Q: What does r2SCAN with semicore states give for an O atom (bonded to 2 In, 1 Ga and 1 Zn at 1.96 to 2.20 Å) in amorphous InGaZnO4 (a-InGaZnO4) (defect-free, melt-quenched sample 7) (remark: such values missed their lab check; a learned potential made the glass)?
A: The ¹⁷O quadrupole coupling constant (C_Q) is -3.18 MHz.

Task: estimate the ωB97M-V//r2SCAN+rVV10 result for the ligand transfer F* + SiCl3(CH3) → Cl* + SiFCl2(CH3), which hands Cl to a top Hf atom (originally bonded to 5 F and 3 O) on fluorine-terminated m-HfO2(-111) with a F surface density of 18.3 nm⁻² (in-plane supercell area: 1.31 nm2) (remark: r2SCAN+rVV10 missed its lab check on barriers; the product has a lower form; the starting site has a lower form; the surface is metastable, as it has a lower form).
Answer: overall barrier including desorption (largest rise from any state to a later one) 1.26 eV

Task: estimate the CCSD(T)//PBE0-D3(BJ) result for the gas-phase reaction Ru(PhEt)(dmbd) → Ru(dmbd) + PhEt (PhEt: ethylbenzene, dmbd: 2,3-dimethylbutadiene) (remark: not checked against measurements).
Answer: ΔH_diss(298 K) of the bond 339.3 kJ mol⁻¹

Task: estimate the optB88-vdW//rev-vdW-DF2 result for the elementary step cyclo[CH2CH2CH2CH2CH2]_ads → cyclo[CH2CH2CH2CH2CH]_ads + H_ads at the Si-terminated CoSi2(111) surface (remark: not checked against measurements).
Answer: reaction energy with each species adsorbed separately -0.07 eV

Q: What does scalar-relativistic r2SCAN give for an isolated pair of neutral S and Kr atoms (lowest electronic state found, spin-unrestricted)?
A: The net number of unpaired electrons at 1.1 Å is 0.00, the net number of unpaired electrons at 1.2 Å is 0.00, the net number of unpaired electrons at 1.3 Å is 0.00, the net number of unpaired electrons at 1.4 Å is 0.00, the net number of unpaired electrons at 1.5 Å is 0.00 and the net number of unpaired electrons at 1.6 Å is 0.00.

Task: estimate the r2SCAN with a full core hole result for an O atom (neighbours Zn at 1.93 Å (which has 4 O), In at 2.05 Å (5 O), In at 2.08 Å (6 O)) in amorphous In-Ga-Zn oxide (In:Ga:Zn = 10:1:1) (defect-free, quenched sample 1, 1 eV broadening, energy scale calibrated to ZnO's measured peak) (remark: such values missed their lab check; a learned potential made the glass).
Answer: O K-edge XANES onset energy at σ = 0.25 Mb 531.33 eV, absorption-weighted mean photon energy ⟨E⟩ at the O K edge from 528 to 548 eV 538.19 eV, location of the 1st of 3 maxima in the O K-edge absorption cross-section 532.9 eV, photon energy of O K-edge absorption peak 2 of 3 536.3 eV and E_peak (O K-edge absorption, peak 3 of 3) 538.3 eV

Q: What does HSE06 on r2SCAN+rVV10 geometries give for an 8-layer stack of BN in Ab Bc Ca Ab Bc Ca Ab Bc stacking (stacking notation starts at the bottom, capitals mark anions) (remark: not checked against measurements)?
A: The theoretical band gap E_g is 4.93 eV.

Q: What does harmonic transition-state theory on RPBE//rev-vdW-DF2 give for the reaction Al(C2H5)(CH3)* → Al(C2H5)* + CH3* on Al-terminated Al3Ti(110) (remark: no saddle, as the path falls straight to the products)?
A: The log10 k_fwd (s⁻¹) at 200 °C is 11.6, the log10 k_fwd (s⁻¹) at 300 °C is 11.7, the log10 k_fwd (s⁻¹) at 400 °C is 11.8 and the log10 of the backward rate constant in site⁻¹ s⁻¹ at 300 °C and unit coverages is 10.5.